Simulation summary

Compound, System, Method, Remark, Lower bound on the transition state's imaginary frequency [cm-1]
amorphous SiO2 with a surface F coverage of 4.1 nm⁻², "etch step (*O)SiF3 + HF(g) + NH3(g) → *OH + NH3(g) + SiF4(g) (HF breaking the last Si-O back bond, with NH3 as the proton's relay; once the site has reacted with 2 HF), Si center with bond distances of 1.56, 1.57 and 1.57 Å to F and 1.60 Å to O before reaction, 1.60 Å bond cleaved, 1.45 nm² simulation cell", r2SCAN+rVV10, "one patch of a glass that a learned potential made; one site of one small amorphous model; the saddle covers only a later part of the step; the surface is metastable, as it has a lower form; so low a frequency is only rough", 110
Ge(111) surface with each topmost Ge atom bonded to one H atom, "etch step (*Ge)GeH3 + *Ge-H → *Ge + *Ge + GeH4(g) (GeH4 leaving, with a neighbour's H; once the site has reacted with 2 H2), periodic slab with a lateral area of 1.25 nm²", r2SCAN+rVV10, so low a frequency is only rough, 94
"Si0.5Ge0.5(100), with OH on each dimer's Si and H on its Ge, on alternate sides of the row", "etch step (*GeH)(*Si)2Si(OH) + HF(g) + HF(g) → (*GeH)(*Si)2SiF + HF(g) + H2O(g) (HF replacing OH, with a second HF as the proton's relay), at the Si that starts bonded to O at 1.66, Si at 2.35, Si at 2.36 and Ge at 2.47 Å, whose 1.66 Å bond breaks, 1.22 nm² cell", r2SCAN+rVV10, one random arrangement of the alloy, 224